Simulation summary

| Formula | System | Method | Remark | Result |
|---|---|---|---|---|
| amorphous In-Ga-Zn oxide (In:Ga:Zn = 3:1:1) | Ga atom (bonded to 5 O; 3.88 Å from the defect) at an O vacancy (charge 0; the missing O was bonded to 2 In and 1 Zn; nearest metals In at 2.0 Å, Zn at 2.1 Å, In at 2.6 Å, In at 2.7 Å and Ga at 3.4 Å) | r2SCAN | such values missed their lab check; a learned potential made the glass; it may ionize in a larger cell | ⁷¹Ga C_Q 14.7 MHz; EFG asymmetry parameter η 0.44 |
| amorphous InGaZnO_x (In/Ga/Zn molar ratio 1/3/2) | Ga atom (bonded to 4 O; 3.16 Å from the defect) at an O vacancy holding one H (charge +1; as H on metal; the missing O was bonded to 2 In and 1 Ga; nearest metals Ga at 1.8 Å, In at 2.1 Å, In at 2.2 Å, Ga at 3.1 Å and Ga at 3.2 Å) | LAK on r2SCAN geometries | such values missed their lab check; a learned potential made the glass | ⁷¹Ga C_Q 17.5 MHz |
| low-density a-InGaZnO₄ model with ρ = 5.53 g·cm⁻³ | Ga atom (bonded to 4 O; 3.09 Å from the defect) at an O vacancy holding two H (charge 0; as two H on metals; the missing O was bonded to 1 In, 1 Ga and 1 Zn; nearest metals Zn at 2.6 Å, In at 2.6 Å, Ga at 2.7 Å, Zn at 2.9 Å and Zn at 3.2 Å) | r2SCAN | such values missed their lab check; a learned potential made the glass | ⁷¹Ga C_Q 12.4 MHz; EFG asymmetry parameter η 0.53 |
| indium gallium oxide (amorphous, 3 In per 1 Ga) | Ga atom (bonded to 4 O; 3.18 Å from the defect) at interstitial H (charge -1; as H on metal; nearest metals In at 1.8 Å, In at 1.9 Å, Ga at 2.8 Å, Ga at 3.2 Å and In at 3.5 Å) | r2SCAN | such values missed their lab check; a learned potential made the glass; usually not the lowest form at this charge | ⁷¹Ga C_Q -20.0 MHz; EFG asymmetry parameter η 0.31 |
| amorphous Ga₂O₃ | Ga atom (bonded to 4 O at 1.79 to 1.88 Å), quenched structure 2, no defects | LAK on r2SCAN geometries | such values missed their lab check; a learned potential made the glass | ⁷¹Ga C_Q 37.1 MHz |
| amorphous InGaZnO_x (In/Ga/Zn molar ratio 1/2/1) | Ga atom (bonded to 5 O; 3.32 Å from the defect) at interstitial H (charge +1; as a hydroxyl; nearest metals Ga at 2.5 Å, Ga at 2.5 Å, In at 2.6 Å, Ga at 2.9 Å and Ga at 3.3 Å) | r2SCAN | such values missed their lab check; a learned potential made the glass | ⁷¹Ga C_Q 8.5 MHz; EFG asymmetry parameter η 0.41 |
| amorphous InGaZnO_x (In/Ga/Zn molar ratio 1/3/6) | Ga atom (neighbours O at 1.83, 1.83 and 1.86 Å; H at 1.63 Å; nearest metal Zn at 3.02 Å; 1.63 Å from the defect) at an O vacancy holding one H (charge +1; as H on metal; the missing O was bonded to 1 Ga and 2 Zn; nearest metals Ga at 1.8 Å, Zn at 1.9 Å, Zn at 2.3 Å, Zn at 2.6 Å and Ga at 3.3 Å) | r2SCAN | such values missed their lab check; a learned potential made the glass | ⁷¹Ga C_Q -7.7 MHz; EFG asymmetry parameter η 0.40 |
| amorphous In-Ga-Zn oxide (In:Ga:Zn = 2:2:1) | Ga atom (bonded to 5 O; 3.76 Å from the defect) at interstitial H (charge -1; as H on metal; nearest metals Ga at 1.5 Å, Ga at 2.5 Å, In at 2.6 Å, In at 3.0 Å and In at 3.1 Å) | HSE06 on r2SCAN geometries | such values missed their lab check; a learned potential made the glass; usually not the lowest form at this charge; includes a lasting rearrangement of the glass | ⁷¹Ga C_Q -21.6 MHz |